First-principles data

At the DFT (PBE) level, Na2Au (I4/mcm) shows a ΔH_f of -0.28 eV per atom.

At the HSE06@PBE level, SnGe3Se3Te (Pm) (under uniaxial strain of +1.5% in the [010] direction, other dimensions fixed) shows a calculated band gap of 1.04 eV.

At the DFT (PBEsol) level, TeMoO6 (P4/mbm) shows a crystal density of 5.097 g/cm³, a mean nearest-neighbour distance of 1.900 Å, a unit-cell edge length a of 5.238 Å, a cell length c of 7.588 Å and a Te-site bond length averaged over the 5 nearest neighbours of 1.918 Å.

At the revTPSS level, AlTiBi2O6 (P4/mmm) shows a D(E) averaged from about 0.2 eV below to about 0.2 eV above E_F of 0.324 states/eV per atom.

At the HSE06@PBE level, a nanosheet of BiSbSe3 (uniaxially strained by -1% along a shortest lattice vector) shows a calculated min. direct gap of 1.490 eV.

According to PBE+U, VYBa2O6 (Fm-3m) has an atomic volume of 14.4 A^3/atom.

At the DFT (PBE) level, AlIn2Cu3O6 (C2/m) (+1.5% (010) biaxial strain) shows an electron effective mass m* of 0.51 m_0.

At the PET-OMat-S (machine-learned potential) level, Ga6Ti2C (Fm-3m) (remark: without LO-TO splitting) shows a highest-frequency Γ mode without LO–TO splitting of 288 cm-1.